r²SCAN+rVV10//rev-vdW-DF2 gives CH3CH(CH)CH3(ads) → CH3CH(C)CH3(ads) + H(ads) on Al-terminated γ-TiAl(110) (remark: the same calculation in rev-vdW-DF2 missed its lab check; the slab's lower magnetic state isn't used) a reaction barrier measured from the adsorbed reactant of 0.41 eV. RPBE//rev-vdW-DF2 gives the reaction CH3CH2OH* → CH3CHOH* + H* on Ru(0001) precovered with 1.3 PhEt per nm² (1.59 nm² cell, PhEt: ethylbenzene) (remark: the reactant is unbound in this method, so this means little) a reaction barrier measured from the adsorbed reactant of 1.26 eV. r²SCAN+rVV10//rev-vdW-DF2 gives the reaction AlH3(N(CH3)3)* → AlH3* + N(CH3)3* on Mo(110) precovered with 10.7 F per nm² (surface cell area 1.12 nm²) (remark: the same calculation in rev-vdW-DF2 missed its lab check on clean surfaces' barriers; the layer rearranges into a higher form than its reference, and a lower one may exist; an adsorbed state may be short-lived; it may split as it lands; the layer has a lower arrangement that the search missed; the barrier may be too high, as the path starts above the reactants' lowest state; only an estimate, as no saddle converged) a reaction barrier measured from the adsorbed reactant of 1.81 eV. r²SCAN+rVV10//rev-vdW-DF2 predicts that the reaction TaN* → Ta* + N* on N-terminated ε-TaN(10-11) (remark: the same calculation in rev-vdW-DF2 missed its lab check; the barrier may be far too high, as the path may not begin at the reactant's lowest pose) has a reaction barrier measured from the adsorbed reactant of 1.85 eV. rev-vdW-DF2 predicts that the surface reaction SiCl2F2_ads → SiCl2F_ads + F_ads on NiSi(111), Ni/Si termination (remark: this method missed its lab check; the saddle is mainly another motion than the bond's breaking) has a reaction barrier measured from the adsorbed reactant of 0.72 eV and a saddle-point energy with respect to the gaseous reactant of 0.39 eV. rev-vdW-DF2 gives CH2C(a) → CHC(a) + H(a) on the Rh(111) facet (remark: this method missed its lab check) a reaction barrier measured from the adsorbed reactant of 1.20 eV. r²SCAN+rVV10//rev-vdW-DF2 gives the splitting of surface-bound BHN(C(CH3)(NCH3))(CH3) into surface-bound BN(C(CH3)(NCH3))(CH3) and one hydrogen adatom on the (0001) face of cobalt (remark: the same calculation in rev-vdW-DF2 missed its lab check; the top lies below the separated reactants or products) a reaction barrier measured from the adsorbed reactant of -0.12 eV. r²SCAN+rVV10//rev-vdW-DF2 predicts that COH(a) → OH(a) + C(a), CoSi2(110), Co/Si termination (remark: the same calculation in rev-vdW-DF2 missed its lab check; the surface itself rearranges) has a reaction barrier measured from the adsorbed reactant of 1.29 eV. rev-vdW-DF2 predicts that the reaction BHN(CH3)2* → N(CH3)2* + BH* on W(110) (remark: this method missed its lab check) has a reaction barrier measured from the adsorbed reactant of 1.25 eV. optB88-vdW//rev-vdW-DF2 predicts that the reaction O2* → 2 O* on Ir(111) precovered with 1.2 (EtCp) per nm² (1.61 nm² cell) (remark: the same calculation in rev-vdW-DF2 missed its lab check on clean surfaces' barriers) has a reaction barrier measured from the adsorbed reactant of 0.25 eV and a reverse E_a relative to isolated adsorbed products of 2.42 eV. optB88-vdW//rev-vdW-DF2 predicts that Rh(PF3)3* → Rh(PF3)2* + PF3* on Al/Rh-terminated RhAl(110) (remark: the same calculation in rev-vdW-DF2 missed its lab check) has a reaction barrier measured from the adsorbed reactant of 0.57 eV. RPBE//rev-vdW-DF2 gives the reaction acac* → CH3C(O)CHC(CH2)O* + H* on Si-terminated NiSi2(111) (acac: acetylacetonate) a reaction barrier measured from the adsorbed reactant of 0.72 eV. r²SCAN+rVV10//rev-vdW-DF2 gives the reaction CH3CH2CH2* → CH3CHCH2* + H* on Al/Sc-terminated Al3Sc(111) (remark: the same calculation in rev-vdW-DF2 missed its lab check) a reaction barrier measured from the adsorbed reactant of 0.85 eV. r²SCAN+rVV10//rev-vdW-DF2 gives H atom transfer from adsorbed CH3CH(CH3)OH to the Si-terminated C54-TiSi2(111) surface, leaving CH3CH(CH3)O* (remark: the same calculation in rev-vdW-DF2 missed its lab check) a reaction barrier measured from the adsorbed reactant of 0.44 eV and a saddle-point energy with respect to the gaseous reactant of -0.13 eV. RPBE//rev-vdW-DF2 gives the reaction MoH(NH3)Cp2* → MoHCp2* + NH3* on Mo/N-terminated β-Mo2N(001) a reaction barrier measured from the adsorbed reactant of 0.45 eV. RPBE//rev-vdW-DF2 gives the reaction Sc(acac)2* → Sc(acac)* + acac* on Sc/Si-terminated ScSi(010) (axes c < a < b) (acac: acetylacetonate) (remark: the program warned about an electronic state; only an estimate, as no saddle converged) a reaction barrier measured from the adsorbed reactant of 1.88 eV.